DD-r2SCANH with spin-orbit coupling run on BiAlB₂O₆ in No. 148 finished: DD-r2SCANH minimum direct gap minus fundamental gap = 0.15 eV
DD-r2SCANH run on rock-salt magnesium sulfide in No. 225 finished: DD-r2SCANH minimum direct gap minus fundamental gap = 1.19 eV
DD-r2SCANH with spin-orbit coupling run on Zr₃Mg₂O₈ in No. 12 finished: DD-r2SCANH minimum direct gap minus fundamental gap = 0.15 eV
DD-r2SCANH with spin-orbit coupling run on Zn₂SrP₂ in No. 164 finished: DD-r2SCANH minimum direct gap minus fundamental gap = 0.25 eV
DD-r2SCANH with spin-orbit coupling run on Zn₂MgSe₂S in No. 36 finished: DD-r2SCANH minimum direct gap minus fundamental gap = 0.00 eV
DD-r2SCANH with spin-orbit coupling run on LiMgAlSe3 in Cm finished: DD-r2SCANH minimum direct gap minus fundamental gap = 0.05 eV
DD-r2SCANH with spin-orbit coupling run on SnSb4Se8 in F-43m finished: DD-r2SCANH minimum direct gap minus fundamental gap = 0.41 eV
DD-r2SCANH run on KNdW2O8 in C2/m (remark: 4f levels left out) finished: DD-r2SCANH minimum direct gap minus fundamental gap = 0.01 eV